DFT results

DyCuOSe in P4/nmm was studied in r2SCAN meta-GGA, where its D_calc equals 8.19 g/cc and its E_hull (compound itself excluded from the hull) equals 9 meV atom⁻¹. BBe2CuS4 in Pmn21, no. 31 was studied in HSE06 hybrid DFT, where its total magnetic moment per atom equals 0.00 Bohr magnetons per atom.